Within r²SCAN+rVV10, tetraisopropoxohafnium adsorbed on a full inhibitor layer of acetic acid (bound by AcOH + OH* → C2H3O2* + H2O; 3.4 per nm²), less one molecule per cell, on amorphous SiO2 with 4.1 OH/nm² (lateral cell area: 1.45 nm²) (remark: not checked against measurements; one patch of a glass that a learned potential made; the slab has a lower form) is found to have a molecular adsorption energy (negative if bound) of -1.73 eV. HfI4 adsorbed on a full inhibitor layer of (dimethylamino)trimethylsilane (bound by SiMe3(NMe2) → SiC5H14N* + ½ H2; 2.0 per nm²), less one molecule per cell, on clean tungsten (110) surface (lateral cell area: 1.48 nm²) was studied in optB88-vdW//r²SCAN+rVV10 (remark: not checked against measurements), where its molecular adsorption energy (negative if bound) equals -4.14 eV. Bis(ethylcyclopentadienyl)ruthenium adsorbed on amorphous Si3N4 film surface with NH2 and NH site densities of 4.3 and 4.3 nm⁻², respectively (lateral cell area: 1.16 nm²) was studied in HSE06-D3(BJ)//r²SCAN+rVV10 (remark: not checked against measurements; crowded by its periodic images; one patch of a glass that a learned potential made; the slab has a lower form), where its molecular adsorption energy (negative if bound) equals -1.05 eV. (2,4-dimethylpentadienyl)(ethylcyclopentadienyl)ruthenium adsorbed on a full inhibitor layer of pyridine (bound by pyridine → pyridine*; 2.5 per nm²), less one molecule per cell, on clean ruthenium (0001) surface (lateral cell area: 1.57 nm²) was studied in optB88-vdW//r²SCAN+rVV10 (remark: not checked against measurements), where its molecular adsorption energy (negative if bound) equals -1.13 eV. Within r²SCAN+rVV10, (cyclopentadienyl)indium adsorbed on amorphous Al2O3 with 7.2 OH/nm² (lateral cell area: 1.11 nm²) (remark: not checked against measurements; one patch of a glass that a learned potential made; the adsorbed molecule has a nearly broken bond; the slab has a lower form) is found to have a molecular adsorption energy (negative if bound) of -0.97 eV. HfCl4 adsorbed on a full inhibitor layer of trimethoxy(phenyl)silane (bound by SiPh(OMe)3 + H* → SiC8H11O2* + CH4O; 2.5 per nm²), less one molecule per cell, on amorphous HfO2 with 6.7 OH/nm² (lateral cell area: 1.19 nm²) was studied in optB88-vdW//r²SCAN+rVV10 (remark: not checked against measurements; includes a rearrangement of the surface; one patch of a glass that a learned potential made; the reference layer relaxed to a lower form), where its molecular adsorption energy (negative if bound) equals -2.47 eV. Bis(ethylcyclopentadienyl)ruthenium adsorbed on a full inhibitor layer of benzenethiol (bound by PhSH → C6H5S* + ½ H2; 5.4 per nm²) on clean copper (111) surface (lateral cell area: 1.48 nm²) was studied in optB88-vdW//r²SCAN+rVV10 (remark: not checked against measurements), where its molecular adsorption energy (negative if bound) equals -0.82 eV.